DFT results

compound	space group	case	functional	remark	result
hydroxylated cubic bixbyite Y<sub>2</sub>O<sub>3</sub>(111) (3.1 bridging OH/nm²)	-	Si atom (in SiH3; bonded to 3 H, and to O of the surface) of the adsorbed product of the step O-H* + SiH3(NiPr2) → O-SiH3* + HNiPr2, surface coverage 0.52 nm⁻²	r2SCAN ΔSCF on r2SCAN+rVV10 geometries	not checked against measurements; the product may have lower forms	Si 2p3/2 binding energy shift relative to Si bonded to 3 H and N in gas-phase SiH<sub>3</sub>(NiPr<sub>2</sub>) -0.82 eV; initial-state contribution to the Si 2p3/2 core-level shift relative to Si bonded to 3 H and N in gaseous SiH<sub>3</sub>(NiPr<sub>2</sub>) 0.02 eV; ΔE<sub>FS</sub> for Si 2p3/2 relative to Si bonded to 3 H and N in gaseous SiH<sub>3</sub>(NiPr<sub>2</sub>) -0.84 eV
dissociation of adsorbed Ir(hfac)(CO)<sub>2</sub> into adsorbed Ir(CF<sub>3</sub>C(O)CC(CF<sub>3</sub>)O)(CO)<sub>2</sub> and adsorbed H on Ir(211) carrying 4.4 preadsorbed Al atoms per nm²	-	1.82 nm² cell, hfac: hexafluoroacetylacetonate	rev-vdW-DF2	this method missed its lab check on clean surfaces' barriers; it may split as it lands; the barrier may be too high, as the path starts above the reactants' lowest state	E<sub>a</sub> from the adsorbed reactant 1.44 eV
fifth transition state in the aqueous cleavage of the Si-N bond of Si(NH2)2(OH)-NHSiH3 (a cluster model of silicon nitride) by H3PO4	-	6 further explicit waters, etchant at 1 mol/L, associative path; at this point: 2 H transfers	B3LYP-D4/C-PCM	-	Si–N_LG distance (LG: leaving group) 1.857 Å; magnitude of the imaginary frequency ν‡ 783 1/cm
a-In–Ga–Zn–O with cation ratio In:Ga:Zn = 1:1:4	-	O atom (neighbours Zn at 1.99 Å (which has 4 O), In at 2.14 Å (6 O), In at 2.21 Å (5 O), In at 2.44 Å (6 O); 2.55 Å from the defect) at an O vacancy holding one H (charge -1; as H on metal; the missing O was bonded to 1 In and 2 Zn; nearest metals Zn at 1.6 Å, Zn at 1.8 Å, In at 1.8 Å, In at 2.8 Å and Zn at 2.8 Å)	HSE06 ΔSCF on r2SCAN geometries	not checked against measurements; a learned potential made the glass; metals trap two of the electrons, and in HSE06 such forms are almost never as stable as charge +1; without the cell's charged background, about 0.2 eV higher per unit of positive charge	oxygen 1s core-level binding energy minus its mean value in the film without defects -0.73 eV
CoFe	Pm-3m	(110)[001] shear loading, all other σ<sub>ij</sub> = 0	DFT (PBEsol)	not checked against measurements; approximate; only a few wavevectors were tested	true stress at the onset of the first instability (soft phonon mode) 19.3 GPa; engineering shear strain at the onset of instability 18.2 %
O vacancy with added NH near the interface of SiO2 on relaxed Si0.25Ge0.75(001)	-	distance from interface 1 into the amorphous SiO<sub>2</sub>: 0.0 Å	TASK	one site in one model; one charge is only metastable; the passivant doesn't stay bonded at the defect; its rebonding leaves an atom further out short of a bond; the same calculation in HSE06 missed its lab check	thermodynamic charge transition level ε(0/-1) referenced to the Si<sub>0.25</sub>Ge<sub>0.75</sub> valence band maximum 2.51 eV; thermodynamic charge transition level ε(0/-2) referenced to the Si<sub>0.25</sub>Ge<sub>0.75</sub> valence band maximum 1.41 eV
rutile SnO2	P42/mnm	N on O's site next to Zn on Sn's site, charge +2, C1 symmetry, local vibrational mode: the 2nd highest of 2 found about its light atoms, an asymmetric O-N-O stretch	HSE06 at r2SCAN's lattice	its lab check passed, but had no case like this	harm. freq. 929 1/cm
diffusion of the pair of substitutional S and a vacancy on Ru sites in bulk CsCl-type RuAl	-	-	r2SCAN meta-GGA	not checked against measurements; the defect's lowest form includes an antisite, and might come apart; a path might leave an antisite behind	migration barrier E<sub>m</sub> 2.17 eV
bixbyite In<sub>2</sub>O<sub>3</sub>	-	F–Zn complex (F<sub>O</sub>–Zn<sub>In</sub>), energetically preferred configuration in each charge state	HSE06 hybrid DFT	not checked against measurements	formation energy change ΔE<sub>form</sub> of the defect in charge state 0 for a -1.5% hydrostatic change in cell volume -37 meV; formation energy change ΔE<sub>form</sub> of the defect in charge state 0 for a +1.5% hydrostatic change in cell volume 30 meV; ΔE<sub>f</sub> at -2% biaxial strain in the (001) plane, lowest-energy defect orientation, q = 0 -79 meV; ΔE<sub>f</sub> at +2% biaxial strain in the (001) plane, lowest-energy defect orientation, q = 0 8 meV; formation energy at -1% strain under [110] uniaxial stress relative to the unstrained crystal, charge state 0, energetically most favourable orientation -25 meV; formation energy at +1% strain under [110] uniaxial stress relative to the unstrained crystal, charge state 0, energetically most favourable orientation -8 meV
H-Si(111) with one Si-H bond on each topmost Si atom	-	recoil ejection of H from the surface, 25° off-normal (outward) kick at a random open azimuth on the outermost H atom, surface bond count 1 (H-Si), 1.15 nm² surface cell at 0 K	r2SCAN+rVV10 on r2SCAN geometries	the same calculation in r2SCAN missed its lab check on differences between elements' cohesive energies	frozen-geometry removal energy E<sub>rem</sub> of neutral H 3.52 eV
α-Al<sub>2</sub>O<sub>3</sub>(0001) (hydroxylated, bridging OH: 15.3 nm⁻²)	-	band of the bend of OH bonded to two Al (the 2nd highest in wavenumber of 3 such; one mode per cell) at the reacting site after the step O-H* + (O)2HfCl2* → (O)3HfCl* + HCl (earlier: HfCl4 binds at O-H and loses Cl as HCl, then the grafted group loses Cl as HCl to another O-H), 1.4 nm² per periodic cell	rev-vdW-DF2	such values missed their lab check in r2SCAN+rVV10; the product may have lower forms	harm. freq. 832 1/cm
a-In-Ga-O (cation ratio In:Ga = 2:1)	-	O atom (bonded to 3 In and 1 Ga; 2.82 Å from the defect) at an O vacancy holding two H (charge +2; as one H on metal and a hydroxyl; the missing O was bonded to 1 In and 2 Ga; nearest metals Ga at 1.8 Å, Ga at 2.0 Å, In at 2.6 Å, In at 3.3 Å and In at 3.3 Å)	LAK on r2SCAN geometries	such values missed their lab check; a learned potential made the glass; includes a lasting rearrangement of the glass	C_Q(¹⁷O) -1.52 MHz
rhombohedral Bi2Te3	R-3m	B on Te's site, on the 6c site with 3 Bi + 2 Te neighbours at a mean 3.36 Å	DD-RSH-CAM	spin-orbit coupling matters here, and is left out; a charge may not be stable; an unsure finite-size correction; this method missed its lab check	charge-state transition level (5+/4+) referenced to the VBM 0.26 eV; charge-state transition level (5+/4+) under the CBM 0.43 eV
a shorted capacitor of polar (Pca21) Hf0.5Zr0.5O2 (001) between HfN(110) electrodes	-	8 cation planes thick, ordered alloy, rock-salt HfN strained to fit the film, abrupt single-domain model, polarization counted from cubic fluorite, at the interface that the polarization points toward	r2SCAN+rVV10	not checked against measurements; the electrode is strained by up to 5.1%; the film reconstructed here	d(outermost film cations–first electrode plane) 2.38 Å; vertical buckling in the electrode's terminating layer at the interface 0.54 Å; net charge of the nearer electrode half by Bader partitioning, normalised to interface area 1.63 e/nm²; average Bader charge per O atom in the film's outermost O layer -1.35 e; furthest extent of the film's oxygen beyond its last cation layer towards the electrode 0.99 Å
β-SiC	-	substitutional Ti on the C site, off-site Ti (Ti_i-vacancy-like), q = +1, spin moment 1 μ<sub>B</sub> per defect, n<sub>def</sub> = 1×10²⁰ cm⁻³, T = 300 K, BTE-RTA, carrier scattering not included	r2SCAN + T-matrix and Boltzmann transport	this method missed its lab check on dopants that give free carriers; the defect's scattering is probably a little low; leaves out scattering by the defect's spin or reorientation; may not be converged in the phonon mesh	frequency up to which the spectral thermal conductivity integrates to 50% of κ<sub>lat</sub> 1.9 THz; phonon mean free path Λ corresponding to a normalized cumulative thermal conductivity of 50% 4400 nm
the gas-phase dissociative ionization e⁻ + WCl5(OtBu) → WCl5⁺ + OtBu + 2 e⁻	-	-	B2GP-PLYP-D3(BJ)//ωB97X-D3(BJ)	not checked against measurements	minimum energy thermochemically required for the reaction at 0 K 11.79 eV
the aqueous cleavage of the Si-O bond of Si(CH3)F2-OSiH3 (a cluster model of a low-k organosilicate) by water	-	3 further explicit waters, in pure water, associative path	LC-ωPBE-D3(BJ)/SMD//B3LYP-D4	this method missed its lab check	Δ‡G at 25 °C (greatest increase from the reactants or any preceding local minimum) 70.4 kJ mol⁻¹; log10 k (Eyring, per bond, k in s⁻¹, 25 °C, pure water) 0.5
a-In-Zn-O (cation ratio In:Zn = 1:5)	-	O atom (bonded to 4 Zn at 1.93 to 2.05 Å), non-defective cell, melt-quench realization 3	HSE06 on r2SCAN geometries	such values missed their lab check; a learned potential made the glass	C_Q(¹⁷O) -0.86 MHz
SiCl<sub>4</sub> adsorbed on the Ni/Si-terminated (111) surface of NiSi precovered with 1.3 iPr-amd per nm²	-	1.54 nm² cell, iPr-amd: N,N'-diisopropylacetamidinate	r2SCAN+rVV10//rev-vdW-DF2	the same calculation in rev-vdW-DF2 missed its lab check on clean surfaces	adsorption energy, with more negative values meaning stronger binding -0.47 eV
reactant complex of the gas-phase ligand exchange PtH(CH3)(cod) + AlH3 → PtH2(cod) + AlH2(CH3)	-	singlet; cod: 1,5-cyclooctadiene	PW6B95-D3(BJ)//ωB97X-D3(BJ)	not checked against measurements	298 K enthalpy referenced to the isolated reactants -107.1 kJ mol⁻¹
HfZrO4	Pc	Al on Zr's site, net spin 2 μB at charge +1 and 1 μB at charge 0	r2SCAN meta-GGA	the same atoms are lower as another defect; one charge would lose its carrier to a band; the host also self-traps holes; such energies were too low in their lab check	vertical photoionization energy for hole emission from charge state +1 0.86 eV
C2H2 adsorbed on Al-terminated Ni2Al3(10-11)	-	-	rev-vdW-DF2	-	ΔZPE of adsorption 0.06 eV; Bader net charge Q<sub>ads</sub> -2.51 e; work function change upon adsorption at one adsorbate per 1.21 nm² 0.07 eV; largest harmonic frequency of the adsorbed species 2948 1/cm
zinc-blende CdTe	-	substitutional Ni on the Cd site, net spin moment: 2 μB for charge 0, 1 μB for charge -1	HISS	such values missed their lab check	E<sub>em</sub>^vert (e⁻ capture, initial q = 0) 0.51 eV; vertical optical ionization energy, electron to the conduction band, initial charge state -1 0.85 eV; vertical photoluminescence energy for hole capture at charge -1 1.00 eV; vertical photoionization energy for hole emission from charge state 0 1.34 eV
amorphous Ta2O5 with 4.7 OH per nm²	-	etch step HF(g) → F (on 1 Ta) + H (on 1 OH) (HF splitting its H-F bond, starting over Ta and O), 1.27 nm² cell	r2SCAN+rVV10	one patch of a glass that a learned potential made; the surface is metastable, as it has a lower form	shift in the cell's outward dipole moment in the adsorbed-product state, referenced to the surface before the step 0.19 e Å
Ti(N(CH3)2)2Cl adsorbed on Al-terminated Al3Ti(110) precovered with 8.6 C per nm²	-	slab cell with a surface area of 1.4 nm²	rev-vdW-DF2	the surface itself rearranges; the layer rearranges into a higher form than its reference, and a lower one may exist; an adsorbed state may be short-lived; the layer has a lower arrangement that the search missed; may include a further rebuilding of the surface	Ti-Cl bond length of the adsorbed species 2.56 Å
Ru(0001), with a quarter layer of O in hcp hollows (2×2)	-	recoil ejection of O from the surface, 1.01 nm² slab at 0 K, outermost O launched along the outward normal, 3 bonds to substrate Ru	r2SCAN meta-GGA	-	⟨d(O-Ru)⟩ to the surface before the kick 2.00 Å; net atomic charge from Bader analysis of the O atom about to be kicked -0.87 e; average net atomic charge (Bader) per Ru atom bonded to it before the recoil is applied 0.22 e
α-cristobalite SiO2(101) with 4.9 single silanols per nm²	-	band of the umbrella of CH3 bonded to C (mixed with the wag of CH2 bonded to C and O; 2 modes per cell) at the reacting site after the step O-H* + SiMe3(OEt) → O-SiMe2(OEt)* + CH4, 1.6 nm² cell	r2SCAN+rVV10	such values missed their lab check in r2SCAN+rVV10; the product may have lower forms	minimum harmonic wavenumber among the band's modes 1386 1/cm; upper end of the band's harmonic frequency range 1406 1/cm
substitutional zinc (Zn_Al) near the interface in an amorphous Al<sub>2</sub>O<sub>3</sub>-on-InGa<sub>3</sub>Zn<sub>2</sub>O<sub>8</sub> stack, both layers amorphous	-	a-Al<sub>2</sub>O<sub>3</sub> side, 2.0 Å from interface 2, site with 4 O nearest neighbors	TASK	one site in one model; involves a charge at which the stack's own anions bond to each other; not converged with the cell's size; the same calculation in HSE06 missed its lab check	effective correlation energy U_eff at charge state 0 0.31 eV
beta-Ga2O3	C2/m	Be on Ga's site next to Ca on Ga's site, charge -1, spin 1/2, on the Ga site with 4 O at a mean 1.84 Å and the Ga site with 6 O at a mean 2.00 Å, about C1 symmetry, nucleus: O with 1 Be at 1.73 Å, 1 Ga at 2.06 Å and 1 Ca at 2.33 Å, with the most spin	HSE06 hybrid DFT	-	p contribution to the site's PAW-sphere spin magnetisation 0.679 electrons
wurtzite GaN	P6<sub>3</sub>mc	As–As complex (As<sub>N</sub>–As<sub>N</sub>), net spin moment: 1 μB for charge +1, 0 μB for charge 0	DD-r2SCAN	such values missed their lab check	E<sub>em</sub>^vert (e⁻ capture, initial q = +1) 1.61 eV; vertical optical ionization energy, electron to the conduction band, initial charge state 0 2.80 eV; vertical photoluminescence energy for hole capture at charge 0 0.89 eV; vertical photoionization energy for hole emission from charge state +1 2.08 eV
V-doped 2H-MoS<sub>2</sub> (P63/mmc) with 3.12% of Mo sites substituted (5.8×10²⁰ cm⁻³)	-	non-SOC calculation, bulk layered phase, ordered array of charge-neutral dopants, undoped lattice constants from r2SCAN+rVV10	r2SCAN on r2SCAN+rVV10 geometries	the same calculation in HSE06 missed its lab check	rigid-band optical effective mass of the undoped host along the c axis at the same hole density 1.10 m₀; rigid-band in-plane (⊥ c) optical effective mass of the undoped host at the same hole density 0.759 m₀
third intermediate in the aqueous cleavage of the Si-Si bond of SiH(SiH3)F-SiH3 (a cluster model of silicon) by NH2O⁻	-	3 further explicit waters, etchant at 1 mol/L, associative path; at this point: with the bond broken and a new group on the center	B3LYP-D4/C-PCM	-	Si-Si bond distance (bond to the leaving group) 4.408 Å